- Q³ α-cristobalite SiO2(101) surface (4.9 SiOH nm⁻²), band of the O-H stretch of weakly hydrogen-bonded OH bonded to Hf (one mode per cell) at the reacting site after the step O-Hf(C5H5)(NMe2)(OH)* + H2O → O-Hf(C5H5)(OH)2* + HNMe2 (earlier: HfCp(NMe2)3 binds at O-H and loses NMe2 as HNMe2, then H2O replaces the grafted group's NMe2 with OH, releasing HNMe2), slab model with a cell area of 1.6 nm²: PBEsol (remark: not checked against measurements; the product may have lower forms) out-of-plane IR intensity per cell 47 km/mol